{"formula": "carbon", "sg": "Fd-3m, cubic", "case": "defect pair of O at a substitutional site and O at a substitutional site, charge +1, Cs symmetry", "xc": "r2SCAN", "average distance of 2 C neighbors from the defect's O having the shorter nearest-C distance, 96-site supercell with one k-point [Å]": 1.408, "average O–C bond length over 3 neighbors, defect's O with the longer nearest-C distance, 96-site supercell, single k-point [Å]": 1.520, "net μ_spin [μB]": 1}